Simulation summary

cubic perovskite SrFeO3 (space group Pm-3m), Mo_Sr defect, 1 of 7 replaced by PBEsol -> electronic DOS in a window of about ±0.4 eV centered on the Fermi energy 0.374 states/eV per atom, spin polarisation of the electronic states near the Fermi level -44.72 %, cell spin magnetic moment 21.14 Bohr magnetons, maximum local spin moment 2.676 Bohr magnetons
tetragonal Sc-Fe-Al compound ScFe2Al4 (space group I4/mmm) by HSE06 -> electronic DOS in a window of about ±0.4 eV centered on the Fermi energy 0.383 states/eV per atom, spin polarisation of the electronic states near the Fermi level -19.74 %, maximum local spin moment 2.836 Bohr magnetons
tetragonal Ni-Cu-Zn-Al compound NiCuZnAl (space group P4mm), V_Cu (q = 0) defect, simulation box of 32 atoms by r²SCAN -> electronic DOS in a window of about ±0.4 eV centered on the Fermi energy 0.354 states/eV per atom
NbFeIr2 (space group P4/mmm), Ta substituting for Nb, 1 in 8 by OFR2 -> electronic DOS in a window of about ±0.4 eV centered on the Fermi energy 0.707 states/eV per atom, spin polarisation of the electronic states near the Fermi level -16.47 %, cell spin magnetic moment 10.71 Bohr magnetons, maximum local spin moment 1.689 Bohr magnetons
orthorhombic Sc4As3S (space group Cmmm), V_S (q = 0) defect, simulation box of 32 atoms by HSE06 -> electronic DOS in a window of about ±0.4 eV centered on the Fermi energy 0.230 states/eV per atom
tetragonal In2PAs (space group P4/mmm), Se_As defect, 1 of 8 replaced by LDA -> electronic DOS in a window of about ±0.4 eV centered on the Fermi energy 0.510 states/eV per atom
rhombohedral Sc-Pd compound Sc3Pd2 (space group R-3), W_Sc defect (10-fold site), 1 of 18 replaced by r2SCAN-L -> electronic DOS in a window of about ±0.4 eV centered on the Fermi energy 1.037 states/eV per atom
β-Mn-type Mo3Al2C, Cu_Mo defect, 1 of 12 replaced by r2SCAN+D3(BJ)-ATM -> electronic DOS in a window of about ±0.4 eV centered on the Fermi energy 0.520 states/eV per atom
trigonal Pd-Au-Cu-Sn compound PdAu2Cu4Sn5 (space group P3m1), Pd_Cu (q = 0) defect (site 3 of 4), simulation box of 36 atoms by HSE06 -> electronic DOS in a window of about ±0.4 eV centered on the Fermi energy 0.348 states/eV per atom
ZrReS4 (zirconium rhenium sulfide), Bi_Re defect in a sheet, 1 of 6 replaced by HLE17 -> electronic DOS in a window of about ±0.4 eV centered on the Fermi energy 0.403 states/eV per atom
1T-SiTe2 (space group P-3m1) by SCAN+rVV10 -> electronic DOS in a window of about ±0.4 eV centered on the Fermi energy 0.371 states/eV per atom
rhombohedral Hf4Ti3N7 (hafnium titanium nitride) (space group R3m), C_N defect (site 5 of 7), dopant: C, 14.3% by LDA -> electronic DOS in a window of about ±0.4 eV centered on the Fermi energy 0.329 states/eV per atom